{"compound": "CaMnF6", "space_group": "Fm-3m", "system": "(311) facet, F termination above half a plane of Ca and 2 F, from the bulk band edges", "method": "HSE06", "electron affinity [eV]": 5.5}
{"compound": "chalcopyrite CuBSe2", "system": "(102) facet, Se termination above Cu2B2Se2, from the bulk band edges", "method": "r2SCAN", "electron affinity [eV]": 3.3}
{"compound": "Sc2GeO5", "space_group": "C2/c", "system": "(110) facet, O termination above Ge, from the bulk band edges", "method": "r2SCAN", "electron affinity [eV]": 2.9}
{"compound": "antifluorite rubidium oxide", "system": "(110) facet, half a plane of Rb2O termination above Rb2O, from the bulk band edges", "method": "HSE06", "electron affinity [eV]": -0.1}
{"compound": "AgCu3O2", "space_group": "R-3m", "system": "(02-21) facet, O termination above AgCu3, from the bulk band edges", "method": "HSE06", "electron affinity [eV]": 3.8}
{"compound": "Ca2MgAl2Si3O12", "space_group": "P-1", "system": "(001) facet, O termination above O and O, from the bulk band edges", "method": "HSE06", "electron affinity [eV]": 0.7}
{"compound": "Sr2Sb2O2S3", "space_group": "C2/m", "system": "(20-1) facet, S termination above Sb, from the bulk band edges", "method": "HSE06", "electron affinity [eV]": 3.1}
{"compound": "IrP3O9", "space_group": "P-1", "system": "(001) facet, half a plane of Ir termination above O, from the bulk band edges", "method": "r2SCAN", "electron affinity [eV]": 3.8}
{"compound": "La2NiScO6", "space_group": "P21/c", "system": "(10-1) facet, O termination above O and O, from the bulk band edges", "method": "HSE06", "electron affinity [eV]": 4.0}
{"compound": "ScIn(PO4)2", "space_group": "I-4m2", "system": "(310) surface, ending in O (out of InPO2) over O, O, ScP and O, from the bulk band edges", "method": "HSE06", "electron affinity [eV]": 3.4}
{"compound": "ammonium tetrafluoroaluminate (NH4AlF4)", "space_group": "P42/mbc", "system": "(102) facet, half a plane of F termination above HF2, half a plane of F and 3 H, from the bulk band edges", "method": "r2SCAN+rVV10", "electron affinity [eV]": 1.4}
{"compound": "LiBaSb", "space_group": "P63/mmc", "system": "(10-12) facet, LiSb termination above 2 Ba, from the bulk band edges", "method": "HSE06", "electron affinity [eV]": 2.3}
{"compound": "Al2GeTe", "space_group": "I-42d", "system": "(101) surface, ending in half a plane of Al over Te, from the bulk band edges", "method": "r2SCAN+rVV10", "electron affinity [eV]": 3.6}
{"compound": "BaAg2SiS4", "space_group": "I222", "system": "(010) surface, ending in 2 S over BaAg2Si, from the bulk band edges", "method": "r2SCAN", "electron affinity [eV]": 3.6}
{"compound": "C4H4BrCsN2O3", "space_group": "P21/c", "system": "(100) facet, H termination above H and O, from the bulk band edges", "method": "r2SCAN+rVV10", "electron affinity [eV]": 2.3}
{"compound": "HfTi2Pt4Sb4", "space_group": "I-42m", "system": "(110) facet, Pt termination above Ti2Sb2, from the bulk band edges", "method": "HSE06", "electron affinity [eV]": 3.3}
{"compound": "Bi4SeS5", "space_group": "C2/m", "system": "(201) facet, half a plane of Se termination above S, from the bulk band edges", "method": "HSE06", "electron affinity [eV]": 5.0}
{"compound": "CdZnTeSe", "space_group": "R3m", "system": "(01-18) facet, CdSe termination above ZnTe, from the bulk band edges", "method": "HSE06", "electron affinity [eV]": 4.3}
{"compound": "Cs2NaInF6", "space_group": "Fm-3m", "system": "(111) surface, ending in half a plane of Na over CsF3, from the bulk band edges", "method": "r2SCAN", "electron affinity [eV]": 0.5}
{"compound": "Ba2MgSeO6", "space_group": "Fm-3m", "system": "(210) facet, half a plane of Ba2O2 termination above O, from the bulk band edges", "method": "r2SCAN", "electron affinity [eV]": 3.3}
{"compound": "pyromorphite (lead chlorophosphate)", "system": "(10-10) facet, Pb termination above 2 O, from the bulk band edges", "method": "HSE06", "electron affinity [eV]": 1.9}
{"compound": "La3WO7", "space_group": "P21/m", "system": "(001) facet, half a plane of O termination above O, from the bulk band edges", "method": "HSE06", "electron affinity [eV]": 2.3}
{"compound": "NaIO2F2", "space_group": "Cmcm", "system": "(110) facet, F termination above I, 2 O and F, from the bulk band edges", "method": "r2SCAN", "electron affinity [eV]": 3.1}
{"compound": "C8H8Cu2N8", "space_group": "P21/c", "system": "(010) facet, H termination above H, from the bulk band edges", "method": "HSE06", "electron affinity [eV]": 0.2}